{"compound": "ordered Hg0.25Zn0.75S0.25Te0.75", "space_group": "Amm2", "method": "SevenNet-0 (machine-learned potential)", "remark": "without LO-TO splitting", "top zone-centre optical mode [1/cm]": 226}
{"compound": "TaIrO4", "space_group": "C2/m", "method": "PBEsol", "remark": "without LO-TO splitting", "top zone-centre optical mode [1/cm]": 952}
{"compound": "ZrPd4Zn5", "space_group": "P4/mmm", "method": "PBEsol", "remark": "without LO-TO splitting", "top zone-centre optical mode [1/cm]": 213}
{"compound": "BaGdO3", "space_group": "R-3c", "method": "MACE-MPA-0 (machine-learned potential)", "remark": "without LO-TO splitting", "top zone-centre optical mode [1/cm]": 569}
{"compound": "GaAlNAs", "space_group": "P2221", "method": "PBEsol", "remark": "without LO-TO splitting", "top zone-centre optical mode [1/cm]": 537}
{"compound": "AgAuS2", "space_group": "C2/m", "method": "SevenNet-0 (machine-learned potential)", "remark": "without LO-TO splitting", "top zone-centre optical mode [1/cm]": 290}
{"compound": "Ir2PdSn4", "space_group": "R-3m", "method": "PBEsol", "remark": "without LO-TO splitting", "top zone-centre optical mode [1/cm]": 193}
{"compound": "MgZn2Se3", "space_group": "I-4m2", "method": "PET-OMat-S (machine-learned potential)", "remark": "without LO-TO splitting", "top zone-centre optical mode [1/cm]": 311}
{"compound": "Fe2CoPt3", "space_group": "Cmmm", "method": "EAM (force field)", "remark": "without LO-TO splitting", "top zone-centre optical mode [1/cm]": 238}
{"compound": "Pd3Cu", "space_group": "P63/mmc", "method": "EAM (force field)", "remark": "without LO-TO splitting", "top zone-centre optical mode [1/cm]": 220}
{"compound": "HfCoGe2", "space_group": "P4/nmm", "method": "PET-OMat-S (machine-learned potential)", "remark": "without LO-TO splitting", "top zone-centre optical mode [1/cm]": 292}
{"compound": "Ti8Ta", "space_group": "I4/mmm", "method": "PBEsol", "remark": "without LO-TO splitting", "top zone-centre optical mode [1/cm]": 232}